First-principles data

Crystal; System; Theory; Remark; Result
α-Al2O3; C_{Al}, charge state -1; r²SCAN; such values missed their lab check, which had only other elements; "Al 2p EB(defective) − EB(pristine) in the initial-state picture for an atom 2.8 Å from the defect centre -0.25 eV; ΔEB(Al 2p) relative to the perfect crystal (initial state, mean of 3 atoms 2.9 Å from the defect centre) -0.35 eV; Al 2p EB(defective) − EB(pristine) in the initial-state picture for an atom 3.0 Å from the defect centre -0.10 eV; Al 2p EB(defective) − EB(pristine) in the initial-state picture for an atom 3.2 Å from the defect centre -1.19 eV; Al 2p EB(defective) − EB(pristine) in the initial-state picture for an atom 4.0 Å from the defect centre -0.79 eV"
wurtzite AlN; N_{i}-H_{i} pair, charge state 0; r²SCAN; such values missed their lab check, which had only other elements; Al 2p EB(defective) − EB(pristine) in the initial-state picture for an atom 3.1 Å from the defect centre -0.23 eV